Relaxed structures from a DFT study of Li on Ga's site next to Sn on Ga's site in GaN (P63mc)

They can include metastable forms and reference structures, such as a clean host or a free molecule. Learned potentials proposed many of the starting structures, and made any amorphous part.

A periodic cell (Ga148LiN150Sn, charge +1), relaxed in DD-r2SCAN (18.4% exact exchange):
300
Lattice="15.8551 0 0 -7.9275 13.7309 0 0 0 15.4707" pbc="T T T"
Ga 6.352 1.837 0.001
Ga 9.502 1.837 0
Ga 3.22 1.871 0.024
Ga 12.634 1.871 0.024
Ga 7.927 10.049 0.003
Ga -4.755 10.06 0.001
Ga 4.754 10.06 0.001
Ga -6.346 12.748 0.034
Ga 6.345 12.748 0.035
Ga -3.167 12.815 0.002
Ga -0.001 12.816 -0.001
Ga 3.165 12.815 0.002
N -0.001 1.696 1.934
N 6.342 1.831 1.944
N 9.512 1.831 1.944
N -1.663 4.62 1.911
N 1.662 4.62 1.911
N 4.773 4.582 1.94
N 7.927 4.579 1.941
N 11.08 4.582 1.94
N -3.184 7.334 1.941
N -0.001 7.321 1.941
N 3.183 7.334 1.941
N 6.344 7.323 1.943
N 9.51 7.323 1.943
N -4.758 10.065 1.944
N -1.587 10.07 1.943
N 1.586 10.07 1.943
N 4.756 10.065 1.944
N 7.927 10.061 1.946
N -3.172 12.814 1.946
N -0.001 12.816 1.943
N 3.171 12.814 1.946
N 3.169 1.832 1.954
N 12.684 1.832 1.954
N -6.336 12.781 1.957
N 6.335 12.781 1.957
Sn -0.001 3.612 2.516
Ga 1.595 0.873 2.583
Ga 4.764 0.91 2.586
Ga 7.927 0.913 2.58
Ga 11.09 0.91 2.586
Ga 14.259 0.873 2.583
Ga 3.219 3.662 2.588
Ga 6.352 3.662 2.58
Ga 9.502 3.662 2.58
Ga 12.635 3.662 2.588
Ga -1.604 6.449 2.58
Ga 1.602 6.449 2.58
Ga 4.763 6.413 2.58
Ga 7.927 6.408 2.579
Ga 11.09 6.413 2.58
Ga 6.341 9.149 2.582
Ga 9.513 9.149 2.582
Ga -3.173 9.16 2.58
Ga -0.001 9.16 2.576
Ga 3.172 9.16 2.58
Ga -4.744 11.884 2.59
Ga -1.583 11.9 2.579
Ga 1.582 11.9 2.579
Ga 4.742 11.884 2.59
Ga 7.927 11.88 2.599
N 1.592 0.907 4.533
N 4.757 0.914 4.526
N 7.927 0.914 4.522
N 11.096 0.914 4.526
N 14.261 0.907 4.533
N 3.171 3.661 4.526
N 6.342 3.66 4.523
N 9.511 3.66 4.523
N 12.683 3.661 4.526
N -1.586 6.407 4.521
N 1.585 6.407 4.521
N 4.755 6.407 4.523
N 7.927 6.407 4.522
N 11.098 6.407 4.523
N -3.17 9.153 4.523
N -0.001 9.152 4.52
N 3.169 9.153 4.523
N 6.34 9.152 4.524
N 9.513 9.152 4.524
N -4.753 11.895 4.529
N -1.585 11.899 4.522
N 1.584 11.899 4.522
N 4.752 11.895 4.529
N 7.927 11.896 4.535
N -0.001 3.659 4.582
Ga -0.001 1.794 5.181
Ga 3.174 1.826 5.165
Ga 6.344 1.83 5.159
Ga 9.51 1.83 5.159
Ga 12.679 1.826 5.165
Ga -1.609 4.591 5.184
Ga 1.608 4.591 5.184
Ga 4.763 4.579 5.162
Ga 7.927 4.577 5.159
Ga 11.09 4.579 5.162
Ga -3.176 7.326 5.161
Ga -0.001 7.326 5.161
Ga 3.174 7.326 5.161
Ga 6.343 7.322 5.159
Ga 9.511 7.322 5.159
Ga -4.756 10.064 5.162
Ga -1.585 10.07 5.158
Ga 1.584 10.07 5.158
Ga 4.755 10.064 5.162
Ga 7.927 10.062 5.163
Ga -6.337 12.806 5.168
Ga -3.168 12.813 5.161
Ga -0.001 12.815 5.158
Ga 3.167 12.813 5.161
Ga 6.336 12.806 5.168
N -0.001 1.826 7.114
N 3.171 1.831 7.107
N 6.342 1.831 7.101
N 9.511 1.831 7.101
N 12.683 1.831 7.107
N -1.588 4.578 7.112
N 1.587 4.578 7.112
N 4.757 4.577 7.102
N 7.927 4.577 7.101
N 11.097 4.577 7.102
N -3.171 7.322 7.102
N -0.001 7.322 7.102
N 3.17 7.322 7.102
N 6.341 7.322 7.101
N 9.512 7.322 7.101
N -4.757 10.067 7.104
N -1.586 10.069 7.101
N 1.584 10.069 7.101
N 4.756 10.067 7.104
N 7.927 10.065 7.104
N -6.341 12.813 7.109
N -3.17 12.815 7.103
N -0.001 12.815 7.101
N 3.169 12.815 7.103
N 6.34 12.813 7.109
Ga 1.589 0.912 7.742
Ga 4.76 0.914 7.735
Ga 7.927 0.914 7.736
Ga 11.094 0.914 7.735
Ga 14.265 0.912 7.742
Ga -0.001 3.661 7.74
Ga 3.176 3.662 7.741
Ga 6.343 3.661 7.736
Ga 9.51 3.661 7.736
Ga 12.678 3.662 7.741
Ga -1.587 6.413 7.743
Ga 1.585 6.413 7.743
Ga 4.757 6.408 7.736
Ga 7.927 6.407 7.736
Ga 11.097 6.408 7.736
Ga -3.17 9.154 7.736
Ga -0.001 9.155 7.736
Ga 3.169 9.154 7.736
Ga 6.341 9.151 7.737
Ga 9.513 9.151 7.737
Ga -4.753 11.896 7.736
Ga -1.585 11.899 7.736
Ga 1.583 11.899 7.736
Ga 4.752 11.896 7.736
Ga 7.927 11.894 7.735
N 1.585 0.916 9.688
N 4.759 0.914 9.678
N 7.927 0.915 9.68
N 11.094 0.914 9.678
N 14.268 0.916 9.688
N -0.001 3.664 9.682
N 3.172 3.665 9.681
N 6.342 3.662 9.679
N 9.512 3.662 9.679
N 12.682 3.665 9.681
N -1.586 6.409 9.683
N 1.585 6.409 9.683
N 4.756 6.409 9.679
N 7.927 6.408 9.679
N 11.097 6.409 9.679
N -3.171 9.155 9.679
N -0.001 9.155 9.679
N 3.169 9.155 9.679
N 6.341 9.154 9.681
N 9.513 9.154 9.681
N -4.754 11.899 9.68
N -1.586 11.9 9.68
N 1.584 11.9 9.68
N 4.753 11.899 9.68
N 7.927 11.896 9.678
Ga -0.001 1.838 10.307
Ga 3.179 1.835 10.301
Ga 6.344 1.832 10.311
Ga 9.51 1.832 10.311
Ga 12.675 1.835 10.301
Ga -1.587 4.58 10.318
Ga 1.585 4.58 10.318
Ga 4.759 4.58 10.312
Ga 7.927 4.578 10.312
Ga 11.094 4.58 10.312
Ga -3.173 7.325 10.312
Ga -0.001 7.327 10.313
Ga 3.172 7.325 10.312
Ga 6.342 7.323 10.312
Ga 9.512 7.323 10.312
Ga -4.756 10.067 10.311
Ga -1.586 10.07 10.312
Ga 1.584 10.07 10.312
Ga 4.755 10.067 10.311
Ga 7.927 10.065 10.312
Ga -6.342 12.807 10.301
Ga -3.169 12.815 10.312
Ga -0.001 12.816 10.312
Ga 3.168 12.815 10.312
Ga 6.34 12.807 10.301
N 3.178 1.836 12.247
N 12.675 1.836 12.247
N -6.344 12.808 12.249
N 6.343 12.808 12.249
N -0.001 1.838 12.271
N 6.342 1.833 12.257
N 9.511 1.833 12.257
N -1.589 4.579 12.259
N 1.588 4.579 12.259
N 4.76 4.581 12.256
N 7.927 4.579 12.256
N 11.093 4.581 12.256
N -3.175 7.328 12.255
N -0.001 7.328 12.256
N 3.174 7.328 12.255
N 6.343 7.325 12.257
N 9.511 7.325 12.257
N -4.758 10.071 12.257
N -1.586 10.072 12.257
N 1.585 10.072 12.257
N 4.757 10.071 12.257
N 7.927 10.069 12.259
N -3.172 12.818 12.259
N -0.001 12.817 12.258
N 3.171 12.818 12.259
Ga 1.589 0.916 12.822
Ga 14.264 0.916 12.822
Ga 4.76 0.917 12.886
Ga 7.927 0.916 12.888
Ga 11.093 0.917 12.886
Ga -0.001 3.68 12.934
Ga 3.176 3.667 12.879
Ga 6.344 3.664 12.888
Ga 9.51 3.664 12.888
Ga 12.678 3.667 12.879
Ga -1.588 6.416 12.883
Ga 1.587 6.416 12.883
Ga 4.757 6.412 12.887
Ga 7.927 6.409 12.889
Ga 11.096 6.412 12.887
Ga -3.171 9.157 12.887
Ga -0.001 9.158 12.89
Ga 3.17 9.157 12.887
Ga 6.341 9.153 12.888
Ga 9.513 9.153 12.888
Ga -4.755 11.898 12.884
Ga -1.585 11.901 12.89
Ga 1.584 11.901 12.89
Ga 4.753 11.898 12.884
Ga 7.927 11.895 12.885
N 1.774 0.8 14.763
N 14.079 0.8 14.763
N 4.764 0.916 14.836
N 7.927 0.915 14.834
N 11.09 0.916 14.836
N -0.001 3.721 14.843
N 3.183 3.67 14.828
N 6.344 3.663 14.834
N 9.51 3.663 14.834
N 12.671 3.67 14.828
N -1.598 6.437 14.828
N 1.597 6.437 14.828
N 4.759 6.414 14.833
N 7.927 6.41 14.834
N 11.095 6.414 14.833
N -3.173 9.163 14.833
N -0.001 9.162 14.836
N 3.171 9.163 14.833
N 6.34 9.154 14.835
N 9.514 9.154 14.835
N -4.751 11.897 14.834
N -1.587 11.904 14.836
N 1.585 11.904 14.836
N 4.75 11.897 14.834
N 7.927 11.889 14.837
Ga -1.586 4.594 15.409
Ga 1.585 4.594 15.409
Li -0.001 1.889 15.461
Ga 4.767 4.59 15.464
Ga 7.927 4.581 15.468
Ga 11.087 4.59 15.464
Ga -3.179 7.335 15.465
Ga -0.001 7.329 15.458
Ga 3.177 7.335 15.465
Ga 6.344 7.323 15.469
Ga 9.51 7.323 15.469
Ga -1.586 10.073 15.468
Ga 1.584 10.073 15.468

A periodic cell (Ga148LiN150Sn, net moment 1 μB), relaxed in DD-r2SCAN (18.4% exact exchange):
300
Lattice="15.8551 0 0 -7.9275 13.7309 0 0 0 15.4707" pbc="T T T"
Ga 3.22 1.829 0.01
Ga 6.353 1.831 0.001
Ga 1.597 4.616 0.004
Ga 4.764 4.582 0.006
Ga 7.93 4.579 -0.001
Ga -0.011 7.335 0.004
Ga 3.178 7.336 0.006
Ga 6.343 7.323 -0.001
Ga -4.753 10.06 0
Ga -1.587 10.071 0
Ga 1.583 10.072 0
Ga 4.752 10.063 0
Ga -6.323 12.771 0.002
Ga -3.163 12.809 0.001
Ga 0 12.815 -0.001
Ga 6.323 12.777 -0.001
N 3.173 1.831 1.949
N 6.343 1.832 1.945
N 9.512 1.832 1.943
N 12.683 1.831 1.941
N -1.593 4.585 1.949
N 4.759 4.578 1.948
N 7.927 4.578 1.944
N 11.096 4.578 1.941
N -3.176 7.328 1.944
N 0 7.327 1.949
N 3.175 7.328 1.949
N 6.342 7.324 1.944
N 9.511 7.324 1.942
N -4.759 10.069 1.945
N -1.587 10.071 1.945
N 1.586 10.072 1.945
N 4.757 10.07 1.945
N 7.926 10.071 1.942
N -6.342 12.814 1.944
N -3.171 12.816 1.946
N 0 12.817 1.944
N 3.171 12.817 1.944
N 6.341 12.815 1.942
N 0.001 1.826 2.006
N 1.598 4.587 1.958
Ga 1.607 0.901 2.606
Ga 4.764 0.913 2.584
Ga 7.929 0.916 2.58
Ga 11.094 0.916 2.579
Ga 14.245 0.903 2.602
Ga -0.001 3.698 2.592
Ga 3.175 3.667 2.588
Ga 6.345 3.663 2.58
Ga 9.513 3.664 2.576
Ga 12.682 3.668 2.577
Ga -1.591 6.415 2.579
Ga 1.588 6.418 2.586
Ga 4.758 6.41 2.581
Ga 7.928 6.409 2.578
Ga 11.097 6.409 2.575
Ga -3.172 9.155 2.579
Ga -0.001 9.158 2.579
Ga 3.17 9.158 2.581
Ga 6.342 9.154 2.579
Ga 9.512 9.152 2.578
Ga -4.753 11.895 2.583
Ga -1.584 11.9 2.58
Ga 1.584 11.901 2.579
Ga 4.752 11.898 2.581
Ga 7.926 11.897 2.582
N 1.588 0.913 4.535
N 4.758 0.915 4.525
N 7.927 0.916 4.523
N 11.098 0.916 4.522
N 14.266 0.914 4.532
N 0 3.665 4.528
N 3.172 3.661 4.53
N 6.343 3.662 4.523
N 9.512 3.662 4.52
N 12.683 3.661 4.522
N -1.587 6.411 4.523
N 1.586 6.411 4.528
N 4.757 6.409 4.524
N 7.927 6.408 4.522
N 11.097 6.409 4.52
N -3.172 9.156 4.522
N -0.001 9.158 4.522
N 3.171 9.156 4.524
N 6.341 9.154 4.523
N 9.512 9.154 4.522
N -4.757 11.901 4.524
N -1.586 11.901 4.523
N 1.585 11.901 4.522
N 4.756 11.901 4.523
N 7.927 11.901 4.524
Ga -0.001 1.834 5.161
Ga 3.175 1.831 5.165
Ga 6.344 1.832 5.159
Ga 9.512 1.833 5.157
Ga 12.679 1.834 5.163
Ga -1.59 4.581 5.159
Ga 1.586 4.58 5.162
Ga 4.759 4.579 5.158
Ga 7.929 4.578 5.157
Ga 11.097 4.579 5.155
Ga -3.174 7.324 5.156
Ga -0.003 7.327 5.156
Ga 3.172 7.326 5.158
Ga 6.343 7.324 5.158
Ga 9.513 7.323 5.157
Ga -4.757 10.068 5.158
Ga -1.587 10.07 5.157
Ga 1.584 10.071 5.158
Ga 4.756 10.07 5.158
Ga 7.927 10.068 5.158
Ga -6.342 12.811 5.166
Ga -3.17 12.815 5.159
Ga 0 12.816 5.157
Ga 3.17 12.817 5.158
Ga 6.341 12.813 5.165
N -0.001 1.83 7.1
N 3.171 1.828 7.104
N 6.342 1.831 7.101
N 9.512 1.832 7.099
N 12.683 1.83 7.101
N -1.587 4.578 7.098
N 1.583 4.577 7.105
N 4.758 4.578 7.1
N 7.927 4.577 7.101
N 11.096 4.578 7.096
N -3.174 7.324 7.097
N -0.003 7.327 7.096
N 3.172 7.325 7.1
N 6.341 7.323 7.102
N 9.512 7.323 7.101
N -4.758 10.069 7.1
N -1.587 10.07 7.1
N 1.584 10.07 7.101
N 4.756 10.069 7.101
N 7.926 10.068 7.101
N -6.343 12.815 7.105
N -3.171 12.815 7.101
N -0.001 12.816 7.101
N 3.17 12.816 7.1
N 6.341 12.815 7.105
Ga 1.581 0.916 7.743
Ga 4.758 0.913 7.735
Ga 7.928 0.916 7.735
Ga 11.098 0.916 7.735
Ga 14.269 0.918 7.743
Ga -0.009 3.658 7.741
Ga 3.174 3.66 7.726
Ga 6.343 3.662 7.735
Ga 9.514 3.663 7.735
Ga 12.682 3.664 7.736
Ga -1.588 6.409 7.735
Ga 1.582 6.414 7.725
Ga 4.756 6.408 7.736
Ga 7.928 6.408 7.736
Ga 11.099 6.407 7.737
Ga -3.172 9.152 7.735
Ga -0.002 9.155 7.735
Ga 3.17 9.155 7.735
Ga 6.341 9.154 7.736
Ga 9.512 9.153 7.736
Ga -4.756 11.898 7.735
Ga -1.586 11.899 7.735
Ga 1.585 11.901 7.735
Ga 4.754 11.9 7.735
Ga 7.926 11.898 7.737
N 1.587 0.914 9.681
N 4.76 0.913 9.678
N 7.927 0.915 9.678
N 11.094 0.913 9.677
N 14.267 0.915 9.681
N -0.008 3.657 9.684
N 3.175 3.658 9.668
N 6.34 3.661 9.68
N 9.511 3.662 9.678
N 12.678 3.66 9.666
N -1.586 6.415 9.666
N 1.582 6.415 9.668
N 4.753 6.406 9.682
N 7.925 6.407 9.68
N 11.098 6.407 9.679
N -3.172 9.154 9.676
N -0.001 9.156 9.678
N 3.168 9.153 9.679
N 6.34 9.152 9.68
N 9.511 9.152 9.679
N -4.754 11.896 9.676
N -1.585 11.9 9.678
N 1.584 11.9 9.679
N 4.752 11.897 9.677
N 7.926 11.896 9.678
Ga 3.173 1.828 10.302
Ga 6.344 1.83 10.311
Ga 9.512 1.832 10.311
Ga 12.68 1.837 10.306
Ga -1.597 4.584 10.347
Ga 1.572 4.573 10.25
Ga 4.755 4.575 10.31
Ga 7.928 4.576 10.312
Ga 11.102 4.575 10.318
Ga -3.169 7.321 10.317
Ga -0.009 7.323 10.31
Ga 3.166 7.323 10.309
Ga 6.341 7.321 10.313
Ga 9.514 7.321 10.313
Ga -4.756 10.066 10.312
Ga -1.588 10.068 10.311
Ga 1.582 10.07 10.312
Ga 4.754 10.068 10.311
Ga 7.927 10.067 10.313
Ga -6.341 12.811 10.308
Ga -3.171 12.812 10.31
Ga -0.001 12.815 10.311
Ga 3.169 12.816 10.311
Ga 6.339 12.814 10.308
Ga -0.002 1.83 10.365
N 12.672 1.832 12.249
N -1.655 4.631 12.227
N 1.783 4.693 12.181
N 0.011 1.752 12.27
N 3.186 1.819 12.25
N 6.344 1.829 12.257
N 9.508 1.83 12.256
N 4.76 4.574 12.26
N 7.922 4.577 12.257
N 11.079 4.575 12.26
N -3.183 7.344 12.257
N -0.01 7.336 12.256
N 3.171 7.328 12.257
N 6.337 7.319 12.259
N 9.508 7.322 12.258
N -4.758 10.064 12.256
N -1.589 10.074 12.256
N 1.582 10.071 12.258
N 4.752 10.061 12.256
N 7.924 10.062 12.259
N -6.327 12.781 12.251
N -3.168 12.81 12.256
N -0.001 12.816 12.257
N 3.166 12.814 12.257
N 6.328 12.786 12.251
Ga 1.586 0.895 12.831
Ga 14.267 0.909 12.825
Ga 4.767 0.903 12.886
Ga 7.93 0.914 12.889
Ga 11.097 0.919 12.883
Li -0.144 3.618 12.883
Ga 3.209 3.619 12.917
Ga 6.35 3.657 12.892
Ga 9.511 3.661 12.89
Ga 12.709 3.681 12.872
Ga -1.599 6.387 12.879
Ga 4.753 6.407 12.893
Ga 7.927 6.407 12.889
Ga 11.102 6.406 12.883
Ga 1.565 6.468 12.917
Ga -3.174 9.155 12.89
Ga -0.009 9.161 12.891
Ga 3.167 9.161 12.891
Ga 6.339 9.151 12.889
Ga 9.513 9.15 12.888
Ga -4.749 11.886 12.887
Ga -1.583 11.899 12.89
Ga 1.583 11.901 12.89
Ga 4.747 11.892 12.885
Ga 7.926 11.897 12.879
N 1.669 0.865 14.807
N 4.776 0.909 14.834
N 7.928 0.913 14.835
N 11.081 0.911 14.832
N 14.192 0.87 14.803
N 3.174 3.657 14.849
N 6.343 3.661 14.838
N 9.51 3.661 14.837
N 12.686 3.664 14.836
N -1.595 6.439 14.836
N 1.591 6.439 14.845
N 4.755 6.409 14.838
N 7.925 6.408 14.835
N 11.096 6.41 14.834
N -3.171 9.161 14.837
N -0.001 9.162 14.837
N 3.169 9.158 14.836
N 6.339 9.153 14.836
N 9.512 9.154 14.836
N -4.743 11.887 14.836
N -1.582 11.9 14.836
N 1.583 11.9 14.836
N 4.743 11.888 14.834
N 7.927 11.901 14.834
N 0.013 3.783 14.858
Sn 0.004 1.873 15.406
Ga 9.505 1.833 15.469
Ga 12.637 1.843 15.465
Ga -1.592 4.617 15.454
Ga 11.099 4.58 15.463
Ga -3.177 7.332 15.467
Ga 9.513 7.321 15.467
Ga 7.927 10.063 15.467
Ga 3.164 12.814 15.469

A periodic cell (Ga148LiN150Sn, charge -1), relaxed in DD-r2SCAN (18.4% exact exchange):
300
Lattice="15.8551 0 0 -7.9275 13.7309 0 0 0 15.4707" pbc="T T T"
Ga -4.752 10.061 -0.001
Ga 4.751 10.061 -0.001
N 3.172 1.831 1.942
N 6.343 1.832 1.945
N 9.511 1.832 1.945
N 12.682 1.831 1.942
N 4.76 4.579 1.942
N 7.927 4.579 1.945
N 11.094 4.579 1.942
N -3.177 7.329 1.943
N -0.001 7.327 1.943
N 3.175 7.329 1.943
N 6.343 7.325 1.942
N 9.511 7.325 1.942
N -4.759 10.07 1.946
N -1.587 10.072 1.944
N 1.585 10.072 1.944
N 4.757 10.07 1.946
N 7.927 10.071 1.943
N -6.341 12.814 1.943
N -3.171 12.816 1.945
N -0.001 12.817 1.945
N 3.17 12.816 1.945
N 6.34 12.814 1.943
N -0.001 1.822 2.001
N -1.599 4.587 1.952
N 1.598 4.587 1.952
Ga 1.606 0.905 2.6
Ga 4.76 0.916 2.579
Ga 7.927 0.916 2.579
Ga 11.093 0.916 2.579
Ga 14.247 0.905 2.6
Ga -0.001 3.698 2.579
Ga 3.172 3.669 2.578
Ga 6.342 3.665 2.577
Ga 9.512 3.665 2.577
Ga 12.682 3.669 2.578
Ga -1.59 6.415 2.576
Ga 1.588 6.415 2.576
Ga 4.756 6.409 2.575
Ga 7.927 6.409 2.577
Ga 11.098 6.409 2.575
Ga -3.171 9.155 2.578
Ga -0.001 9.154 2.575
Ga 3.17 9.155 2.578
Ga 6.341 9.153 2.577
Ga 9.512 9.153 2.577
Ga -4.753 11.897 2.581
Ga -1.585 11.9 2.578
Ga 1.584 11.9 2.578
Ga 4.752 11.897 2.581
Ga 7.927 11.898 2.581
N 1.588 0.914 4.531
N 4.757 0.916 4.522
N 7.927 0.916 4.523
N 11.097 0.916 4.522
N 14.266 0.914 4.531
N -0.001 3.665 4.52
N 3.172 3.661 4.523
N 6.342 3.662 4.521
N 9.512 3.662 4.521
N 12.681 3.661 4.523
N -1.587 6.412 4.521
N 1.586 6.412 4.521
N 4.757 6.409 4.52
N 7.927 6.409 4.522
N 11.097 6.409 4.52
N -3.172 9.156 4.522
N -0.001 9.157 4.52
N 3.171 9.156 4.522
N 6.342 9.155 4.522
N 9.512 9.155 4.522
N -4.758 11.901 4.524
N -1.586 11.901 4.522
N 1.585 11.901 4.522
N 4.756 11.901 4.524
N 7.927 11.902 4.524
Ga -0.001 1.837 5.16
Ga 3.173 1.834 5.164
Ga 6.342 1.833 5.158
Ga 9.512 1.833 5.158
Ga 12.68 1.834 5.164
Ga -1.586 4.58 5.158
Ga 1.585 4.58 5.158
Ga 4.756 4.579 5.157
Ga 7.927 4.578 5.158
Ga 11.098 4.579 5.157
Ga -3.172 7.323 5.157
Ga -0.001 7.325 5.155
Ga 3.17 7.323 5.157
Ga 6.341 7.323 5.158
Ga 9.513 7.323 5.158
Ga -4.757 10.068 5.158
Ga -1.586 10.069 5.157
Ga 1.584 10.069 5.157
Ga 4.755 10.068 5.158
Ga 7.927 10.069 5.159
Ga -6.342 12.815 5.166
Ga -3.171 12.816 5.158
Ga -0.001 12.816 5.158
Ga 3.17 12.816 5.158
Ga 6.341 12.815 5.166
N -0.001 1.832 7.097
N 3.171 1.83 7.1
N 6.341 1.832 7.1
N 9.512 1.832 7.1
N 12.683 1.83 7.1
N -1.585 4.577 7.095
N 1.584 4.577 7.095
N 4.757 4.578 7.097
N 7.927 4.577 7.1
N 11.097 4.578 7.097
N -3.173 7.323 7.097
N -0.001 7.325 7.093
N 3.172 7.323 7.097
N 6.341 7.323 7.101
N 9.513 7.323 7.101
N -4.757 10.069 7.1
N -1.586 10.07 7.1
N 1.585 10.07 7.1
N 4.756 10.069 7.1
N 7.927 10.069 7.101
N -6.343 12.816 7.105
N -3.171 12.816 7.1
N -0.001 12.816 7.101
N 3.17 12.816 7.1
N 6.341 12.816 7.105
Ga 1.581 0.921 7.746
Ga 4.755 0.917 7.737
Ga 7.927 0.917 7.736
Ga 11.099 0.917 7.737
Ga 14.273 0.921 7.746
Ga 3.167 3.665 7.738
Ga 6.339 3.664 7.738
Ga 9.515 3.664 7.738
Ga 12.687 3.665 7.738
Ga -1.584 6.406 7.737
Ga 1.583 6.406 7.737
Ga 4.753 6.407 7.739
Ga 7.927 6.407 7.738
Ga 11.101 6.407 7.739
Ga -3.171 9.151 7.737
Ga -0.001 9.15 7.737
Ga 3.169 9.151 7.737
Ga 6.341 9.153 7.737
Ga 9.513 9.153 7.737
Ga -4.756 11.9 7.737
Ga -1.586 11.899 7.737
Ga 1.585 11.899 7.736
Ga 4.755 11.9 7.737
Ga 7.927 11.9 7.739
Ga -0.001 3.663 7.754
N 1.586 0.916 9.68
N 4.761 0.913 9.677
N 7.927 0.915 9.678
N 11.093 0.913 9.677
N 14.267 0.916 9.68
N -0.001 3.661 9.68
N 3.175 3.66 9.666
N 6.342 3.662 9.679
N 9.512 3.662 9.679
N 12.679 3.66 9.666
N -1.584 6.414 9.665
N 1.583 6.414 9.665
N 4.754 6.407 9.68
N 7.927 6.408 9.68
N 11.099 6.407 9.68
N -3.171 9.154 9.677
N -0.001 9.156 9.678
N 3.17 9.154 9.677
N 6.341 9.153 9.68
N 9.512 9.153 9.68
N -4.754 11.897 9.677
N -1.585 11.899 9.679
N 1.584 11.899 9.679
N 4.753 11.897 9.677
N 7.927 11.897 9.679
Ga 3.171 1.838 10.307
Ga 6.341 1.833 10.313
Ga 9.512 1.833 10.313
Ga 12.682 1.839 10.307
Ga 4.747 4.573 10.322
Ga 7.927 4.576 10.316
Ga 11.107 4.573 10.322
Ga -3.162 7.317 10.32
Ga -0.001 7.316 10.315
Ga 3.161 7.317 10.32
Ga 6.338 7.32 10.316
Ga 9.516 7.32 10.316
Ga -4.754 10.066 10.314
Ga -1.585 10.066 10.314
Ga 1.584 10.066 10.314
Ga 4.753 10.066 10.314
Ga 7.927 10.068 10.315
Ga -6.341 12.818 10.31
Ga -3.171 12.816 10.313
Ga -0.001 12.815 10.312
Ga 3.17 12.816 10.313
Ga 6.34 12.818 10.31
Ga -0.001 1.846 10.374
Ga -1.583 4.577 10.355
Ga 1.581 4.577 10.355
N 3.188 1.828 12.249
N 12.666 1.828 12.249
N -1.668 4.625 12.229
N 1.667 4.625 12.229
N -0.001 1.738 12.272
N 6.347 1.829 12.257
N 9.506 1.829 12.257
N 4.778 4.572 12.262
N 7.927 4.576 12.259
N 11.076 4.572 12.262
N -3.18 7.343 12.259
N -0.001 7.332 12.256
N 3.178 7.343 12.259
N 6.342 7.322 12.259
N 9.511 7.322 12.259
N -4.755 10.065 12.257
N -1.585 10.073 12.258
N 1.583 10.073 12.258
N 4.754 10.065 12.257
N 7.927 10.064 12.26
N -6.325 12.783 12.252
N -3.166 12.813 12.258
N -0.001 12.816 12.257
N 3.165 12.813 12.258
N 6.324 12.783 12.252
Ga 1.588 0.911 12.823
Ga 14.266 0.911 12.823
Li -0.001 3.702 12.831
Ga 4.758 0.918 12.883
Ga 7.927 0.914 12.888
Ga 11.095 0.918 12.883
Ga 3.139 3.679 12.873
Ga 6.343 3.662 12.89
Ga 9.511 3.662 12.89
Ga 12.715 3.679 12.873
Ga -1.583 6.377 12.873
Ga 1.582 6.377 12.873
Ga 4.746 6.403 12.882
Ga 7.927 6.406 12.888
Ga 11.108 6.403 12.882
Ga -0.001 9.145 12.887
Ga -3.169 9.152 12.889
Ga 3.168 9.152 12.889
Ga 6.339 9.151 12.887
Ga 9.515 9.151 12.887
Ga -4.748 11.89 12.885
Ga -1.583 11.898 12.889
Ga 1.582 11.898 12.889
Ga 4.747 11.89 12.885
Ga 7.927 11.902 12.878
N 1.668 0.866 14.805
N 4.776 0.91 14.834
N 7.927 0.913 14.836
N 11.078 0.91 14.834
N 14.186 0.866 14.804
N 3.175 3.662 14.839
N 6.345 3.661 14.839
N 9.508 3.661 14.839
N 12.678 3.662 14.839
N -1.595 6.438 14.835
N 1.594 6.439 14.835
N 4.757 6.411 14.835
N 7.927 6.408 14.836
N 11.096 6.411 14.835
N -3.171 9.161 14.837
N -0.001 9.162 14.836
N 3.17 9.161 14.837
N 6.341 9.155 14.836
N 9.513 9.155 14.836
N -4.743 11.887 14.836
N -1.583 11.9 14.837
N 1.581 11.9 14.837
N 4.741 11.887 14.836
N 7.927 11.902 14.835
N -0.001 3.783 14.882
Sn -0.001 1.876 15.392
Ga 3.218 1.843 15.465
Ga 6.351 1.833 15.468
Ga 9.503 1.833 15.468
Ga 12.636 1.842 15.465
Ga -1.596 4.615 15.452
Ga 1.594 4.615 15.452
Ga 4.756 4.58 15.462
Ga 7.927 4.579 15.469
Ga 11.098 4.58 15.462
Ga -3.173 7.331 15.463
Ga -0.001 7.327 15.459
Ga 3.172 7.331 15.463
Ga 6.34 7.321 15.465
Ga 9.513 7.321 15.465
Ga -1.584 10.069 15.467
Ga 1.583 10.069 15.467
Ga 7.927 10.064 15.466
Ga -6.323 12.777 15.469
Ga -3.164 12.813 15.468
Ga -0.001 12.815 15.469
Ga 3.163 12.813 15.468
Ga 6.321 12.777 15.469
